DFT results

reaction Ru(cymene)(tmm)* + O* → Ru(tmm)* + cyclo[C(CH(CH3)2)CH(O)CHC(CH3)CHCH]* on Ru(0001) precovered with 7.5 O per nm², 1.59 nm² cell, cymene: p-cymene, tmm: trimethylenemethane
functional: harmonic transition-state theory on RPBE//rev-vdW-DF2
remark: only an estimate, as no saddle converged; may be too fast, as any rise to the separated fragments isn't counted
lg(kf/s⁻¹) at 200 °C, site-normalised, unit coverages: -26.4
lg(kf/s⁻¹) at 300 °C, site-normalised, unit coverages: -19.6
lg(kf/s⁻¹) at 400 °C, site-normalised, unit coverages: -14.7

reaction IrCp(CO)2* + O* → Ir(CO)2* + cyclo[CH(O)CHCHCHCH]* on Ir(111)
functional: harmonic transition-state theory on r2SCAN+rVV10//rev-vdW-DF2
remark: the same calculation in rev-vdW-DF2 missed its lab check on barriers; an adsorbate's ring lies on the surface, and has nearly left its metal; the saddle is only one stage's, and another may be higher; DFT didn't follow the whole path
lg(kf/s⁻¹) at 200 °C, site-normalised, unit coverages: -3.8
lg(kf/s⁻¹) at 300 °C, site-normalised, unit coverages: -0.7
lg(kf/s⁻¹) at 400 °C, site-normalised, unit coverages: 1.4

elementary step RhCl(CO)2* + Si* → Rh(CO)2* + SiCl* on Rh(100)
functional: harmonic transition-state theory on RPBE//rev-vdW-DF2
remark: a lower path, on which other bonds change too, may exist
lg(kf/s⁻¹) at 200 °C, site-normalised, unit coverages: 6.2
lg(kf/s⁻¹) at 300 °C, site-normalised, unit coverages: 7.4
lg(kf/s⁻¹) at 400 °C, site-normalised, unit coverages: 8.3
log₁₀(k_−1/s⁻¹), reverse step, per site with θ = 1 for each reacting adsorbate, T = 300 °C: 1.9